Simulation summary

Crystal & Space group & Case & Theory & Anisotropic Eliashberg T$_c$ (r2SCAN, with any spin-orbit correction) [K] \\
\hline
LaCoBN & P4/nmm & spin-orbit: if heavy & anisotropic Eliashberg theory in r²SCAN & 0.0 \\
CuBe6 & R-3 & spin-orbit: if heavy & anisotropic Eliashberg theory in r²SCAN & 0.2 \\
L12 TiAl$_3$ & - & spin-orbit: if heavy & anisotropic Eliashberg theory in r²SCAN & 0.2 \\
orthorhombic TiNb$_2$B & Cmcm, orthorhombic & spin-orbit: if heavy & anisotropic Eliashberg theory in r²SCAN & 11.3 \\
rhombohedral MoB$_4$ & R-3m, rhombohedral & spin-orbit: if heavy & anisotropic Eliashberg theory in r²SCAN & 0.0 \\
Mg6B2N & P-6m2 & spin-orbit: if heavy & anisotropic Eliashberg theory in r²SCAN & 52.1 \\
hexagonal Mo$_2$Ga$_2$C & P6$_3$/mmc, hexagonal & - & anisotropic Eliashberg theory in r²SCAN & 0.0 \\
trigonal CaNb$_2$CN$_2$ & P-3m1, trigonal & - & anisotropic Eliashberg theory in r²SCAN & 9.5 \\
rhombohedral CaYAs$_2$ & R-3m, rhombohedral & spin-orbit: if heavy & anisotropic Eliashberg theory in r²SCAN & 0.0 \\
trigonal Ti$_5$C$_4$H & P3m1, trigonal & - & anisotropic Eliashberg theory in r²SCAN & 0.0 \\
tetragonal Nb$_2$MoSe & P4mm, tetragonal & - & anisotropic Eliashberg theory in r²SCAN & 9.7 \\
orthorhombic V$_3$BC$_2$ & Cmcm, orthorhombic & spin-orbit: if heavy & anisotropic Eliashberg theory in r²SCAN & 4.4 \\
tetragonal NbV$_2$Si & P4$_2$/mmc, tetragonal & spin-orbit: if heavy & anisotropic Eliashberg theory in r²SCAN & 17.3 \\
monoclinic Y$_2$Zr$_2$N$_3$ & C2/m, monoclinic & - & anisotropic Eliashberg theory in r²SCAN & 1.4 \\
cubic Zr$_3$Al & Pm-3n, cubic & spin-orbit: if heavy & anisotropic Eliashberg theory in r²SCAN & 6.3 \\
orthorhombic Mo$_4$Zn$_5$Ga$_5$ & Cmmm, orthorhombic & spin-orbit: if heavy & anisotropic Eliashberg theory in r²SCAN & 2.7 \\
Ca4ZnSi7 & P-6m2 & spin-orbit: if heavy & anisotropic Eliashberg theory in r²SCAN & 13.2 \\
hexagonal ScNb$_4$B$_6$P$_2$ & P-6m2, hexagonal & spin-orbit: if heavy & anisotropic Eliashberg theory in r²SCAN & 0.0 \\
hexagonal YB & P6$_3$/mmc, hexagonal & spin-orbit: if heavy & anisotropic Eliashberg theory in r²SCAN & 6.0 \\
Nb$_4$SiC$_3$ MAX phase & - & spin-orbit: if heavy & anisotropic Eliashberg theory in r²SCAN & 10.6 \\
tetragonal Nb$_4$CoGe & P4/mcc, tetragonal & spin-orbit: if heavy & anisotropic Eliashberg theory in r²SCAN & 3.8 \\
hexagonal MgNbB$_4$ & P6/mmm, hexagonal & spin-orbit: if heavy & anisotropic Eliashberg theory in r²SCAN & 20.1 \\
hexagonal YScZrB$_6$ & P6mm, hexagonal & spin-orbit: if heavy & anisotropic Eliashberg theory in r²SCAN & 0.1 \\
rhombohedral CoNiSi$_4$ & R-3m, rhombohedral & spin-orbit: if heavy & anisotropic Eliashberg theory in r²SCAN & 0.0 \\
orthorhombic Zr$_3$BN & Cmcm, orthorhombic & - & anisotropic Eliashberg theory in r²SCAN & 2.0 \\
Sc3ZrN3 & Cm & spin-orbit: if heavy & anisotropic Eliashberg theory in r²SCAN & 5.3 \\
B2 LaIn & - & spin-orbit: if heavy & anisotropic Eliashberg theory in r²SCAN & 0.0 \\
Ba3O2 & P4/nmm & spin-orbit: if heavy & anisotropic Eliashberg theory in r²SCAN & 0.3 \\
hexagonal ScBeSi & P6$_3$/mmc, hexagonal & spin-orbit: if heavy & anisotropic Eliashberg theory in r²SCAN & 0.0 \\
SrCu2Si2 & I4/mmm & - & anisotropic Eliashberg theory in r²SCAN & 0.0 \\
orthorhombic Sc$_8$O$_5$N & Pmmm, orthorhombic & spin-orbit: if heavy & anisotropic Eliashberg theory in r²SCAN & 1.3 \\
rhombohedral Mo$_2$TcC & R-3m, rhombohedral & spin-orbit: if heavy & anisotropic Eliashberg theory in r²SCAN & 15.8 \\